First-principles data

Crystal  Space group  Method  ΔH$_f$ [eV per atom]
Cu$_3$TaSe$_2$S$_2$  Cmm2, #35  HSE06  -0.71
Suzuki-phase Na$_6$MgBr$_8$  -  r²SCAN  -1.79
Ta2S  P4/nmm  vdW-DF3-opt2  -0.64
Rb$_2$TiCl$_4$F$_2$  C2/m, #12  r²SCANh  -2.60
La$_2$Rh$_4$Ga$_3$  Cmce, #64  r²SCAN  -0.87
HfRuGa  P$\bar{6}$2m, #189  r²SCAN  -0.70
rocksalt SrTe  -  HSE06  -1.96
Al$_4$SbP$_3$  P$\bar{4}$3m, #215  HSE06  -0.56
La$_4$In$_2$O  I4/mmm, #139  r²SCAN  -1.25
Ni$_3$Sb$_2$Te$_2$  Cm, #8  r²SCAN+rVV10  -0.23
BaSc$_2$(SO$_3$)$_4$  P$\bar{1}$, #2  r²SCANh  -2.26
HfPd$_6$Sn  P4/mmm, #123  r²SCAN  -0.70
CaMgBi  Pnma, #62  r²SCAN+rVV10  -0.61
AgGaSnS$_4$  I$\bar{4}$, #82  r²SCAN+rVV10  -0.53
Li$_{13}$Ag$_3$  Pm$\bar{3}$m, #221  r²SCAN  -0.08
CaNi$_6$Si$_4$  P$\bar{6}$m2, #187  r²SCAN  -0.58